First-principles data

* CuAu2F8 [P21/c]: r²SCAN elastic constant C11 88.8 GPa, elastic constant C12 32.0 GPa, elastic constant C13 13.8 GPa, elastic constant C22 84.7 GPa, elastic constant C23 12.2 GPa, elastic constant C33 30.9 GPa
* ScMnNiGe2 [I-4m2]: r²SCAN d ln M/d ln V 0.60, B 114 GPa
* Ag2CdSiTe4 [I-42m]: r²SCAN+rVV10 electron effective mass m_n* (density of states) 0.099 m0, effective DOS N_c (T = 300 K) 7.8e+17 cm⁻³, energy offset of the second conduction band from the first 1.12 eV, effective mass of holes 0.52 m0, valence band DOS mass 1.1 m0, effective valence band density of states (300 K) 2.8e+19 cm⁻³
* C14H11LiO4 [P-1]: r²SCAN+rVV10 conduction-band effective mass 2.30 m0
* PdAu2Sb6 [P-31m], 121Sb Mössbauer spectrum: r²SCAN+rVV10 chemical isomer shift of antimony with respect to InSb -1.94 mm/s, signed quadrupole coupling constant (QCC) of Sb -1.88 mm/s, principal EFG component V_zz at the Sb site 4.29 ×10²¹ V/m², asymmetry parameter of the electric field gradient at Sb 0.94
* BaMnO4 [P212121]: r²SCAN+U calculated min. direct gap 0.44 eV
* Y3RhGa5 [P-62m]: r²SCAN bare intraband plasma frequency ħω_p 3.09 eV, smallest principal value of unscreened ħω_p 2.87 eV, lowest-energy plasmon 14.16 eV, solar absorptivity of the opaque material 48 %, T_vis of a 10 nm film 20 %, hyperbolic bandwidth 0.00 eV
* Sr2Ir3PtGe4 [P-4m2]: r²SCAN 400–700 nm absorption cross section per volume of a sphere in water in the small-particle limit 25 μm²/μm³, 700–1350 nm absorption cross section per volume of a sphere in water in the small-particle limit 4.5 μm²/μm³